Computed values

Q: What does DD-PBE0 on HSE06 geometries give for B on N's site next to Si on B's site in h-BN (P63/mmc) (at the measured lattice, charge 0, spin 1/2, about Cs symmetry, nucleus: N with 2 B at 1.43 to 1.45 Å and 1 Si at 1.66 Å, 3.01 Å from the atom with the most spin, mean of 2 alike)?
A: The a_iso(¹⁴N) is 0.41 MHz, the ¹⁴N dipolar HFCC A_dip (A∥ = A_iso + 2A_dip) is 0.77 MHz, the ¹⁴N NQCC is -0.87 MHz and the Voronoi spin population of the atom is 0.010 electrons.

Q: What does r²SCAN on HSE06 geometries give for O_{N}-Ga_{Al} in aluminium nitride (AlN) (charge 0, spin 1/2, about Cs symmetry, nucleus: N with 4 Al at 1.89 to 1.90 Å, 3.6 Å from the atom with the most spin, mean of 2 alike) (remark: this charge is never the stable one; in a test radical the isotropic part was over 25% off the all-electron value)?
A: The a_iso(¹⁴N) is 6.42 MHz and the ¹⁴N dipolar HFCC A_dip (A∥ = A_iso + 2A_dip) is 0.50 MHz.

Task: estimate the PBEsol on HSE06 geometries result for Sc_{Ga}-Li_{Ga} in gallium mononitride (GaN) (charge -1, spin 1/2, about C1 symmetry, nucleus: N with 3 Ga at 1.94 to 1.95 Å and 1 Li at 2.36 Å, with the most spin).
Answer: a_iso(¹⁴N) 16.1 MHz, ¹⁴N dipolar HFCC A_dip (A∥ = A_iso + 2A_dip) 24.0 MHz, ¹⁴N NQCC 1.96 MHz and Voronoi spin population of the atom 0.522 electrons

Q: What does DD-PBE0 on HSE06 geometries give for Ti_{Si}-B_{Si} in β-trisilicon tetranitride (charge 0, spin 1/2, about Cs symmetry, nucleus: N with 1 B at 1.57 Å and 2 Si at 1.73 Å, 2.55 Å from the atom with the most spin, mean of 2 alike)?
A: The a_iso(¹⁴N) is 4.30 MHz, the ¹⁴N dipolar HFCC A_dip (A∥ = A_iso + 2A_dip) is 2.12 MHz, the ¹⁴N NQCC is -2.52 MHz and the Voronoi spin population of the atom is 0.035 electrons.